Simulation summary

GGA-PBEsol gives a neutral silver monovacancy (V_Ag) (8-fold site) in beta-silver telluride (24-atom supercell) a density of states within about 0.4 eV of the Fermi level of 0.275 states/eV per atom.
GGA-PBE gives LaAlRu in Imma a formation energy of -0.44 eV per atom.